Mg2ZnO3 in P42/mmc, substitutional Al on the Zn site, 1 in every 8 substituted by GGA-PBEsol (remark: doubtful) → ΔE_sub -2.71 eV
WMoO4 in C2/m, In substituting for Mo, 1 in 6 by r2SCAN+SOC (remark: doubtful: it includes the strain energy of another functional's geometry) → ΔE_sub 2.00 eV
La5Zn2Sn in I4/mcm, substitutional Cu on the Zn site, 1 in every 8 substituted by r²SCAN → ΔE_sub 0.40 eV
Pt6AgSn in P4/mmm, Li substituting for Ag, 1 in 4 by LDA (remark: doubtful: it includes the strain energy of another functional's geometry) → ΔE_sub -1.75 eV